DFT results

Cu<sub>4</sub>Al [P2<sub>1</sub>3, #198], (111) surface plane
functional: BEEF-vdW, on RPBE's structures
BEEF-vdW sulfur adsorption energy E<sub>ads</sub>: -1.68 eV

Cu<sub>6</sub>ZnGa<sub>3</sub> [P2<sub>1</sub>/m, #11], (101) surface plane
functional: BEEF-vdW, on RPBE's structures
remark: relaxed again to a volume 8% larger than its try's
BEEF-vdW sulfur adsorption energy E<sub>ads</sub>: -0.85 eV

eta2-CuAl, (51-1) surface plane, slab: large
functional: BEEF-vdW, on RPBE's structures
BEEF-vdW sulfur adsorption energy E<sub>ads</sub>: -1.83 eV

Cu<sub>24</sub>Al<sub>5</sub> [I-43m, #217], (100) surface plane
functional: BEEF-vdW, on RPBE's structures
BEEF-vdW sulfur adsorption energy E<sub>ads</sub>: -1.56 eV